Computed values

1. ordered CdS0.5Te0.25Se0.25 (I-42m): PBE+D3(BJ) volume 28.3 Å³/atom
2. ordered PdSi0.5Ge0.5 (P21): r²SCAN (remark: doubtful: it includes the strain energy of another functional's geometry) energy of mixing from PdSi and PdGe in the P213 structure -21.77 meV/atom